Calculated properties

Compound & Space group & Case & Method & Remark & Fermi contact term for ⁶⁹Ga [MHz] & ⁶⁹Ga anisotropic hyperfine parameter b (A∥ = a + 2b) [MHz] \\
\hline
β-Ga₂O₃ & - & defect pair of a Ga vacancy and a N atom occupying an O lattice site, charge -1, spin 1/2, on the Ga site with 4 O at a mean 1.84 Å and the O site with 3 Ga at a mean 1.87 Å, about C1 symmetry, nucleus: Ga with 6 O at 1.93 to 2.05 Å, 2.9 Å from the atom with the most spin & DFT-HSE06 & this charge is never the stable one; the isotropic part lacks core polarization & 15.9 & 2.36 \\
wurtzite GaN & - & Fe interstitial defect, charge +2, spin 2, about Cs symmetry, nucleus: Ga with 4 N at 1.93 to 1.98 Å, 4.06 Å from the atom with the most spin, mean of 2 alike & r²SCAN on HSE06 geometries & the isotropic part lacks core polarization; in a test radical the isotropic part was over 25% off the all-electron value & 26.0 & 1.85 \\
InGaZnO₄ & P2/m & defect pair of a F interstitial defect and a Sn atom occupying a Ga lattice site, Ga and Zn ordered in rows, charge +1, spin 1/2, about Cs symmetry, nucleus: Ga with 4 O at 1.81 to 1.86 Å, 1.81 Å from the atom with the most spin & PBEsol on HSE06 geometries & the isotropic part lacks core polarization & -48.3 & 1.56 \\
zincblende GaAs & F4̄3m & P atom occupying a Ga lattice site, charge +1, spin 1/2, about C3v symmetry, nucleus: Ga with 4 As at 2.45 to 2.46 Å, 6.16 Å from the atom with the most spin, mean of 6 alike & r²SCAN on HSE06 geometries & the isotropic part lacks core polarization; in a test radical the isotropic part was over 25% off the all-electron value & 48.8 & 1.51 \\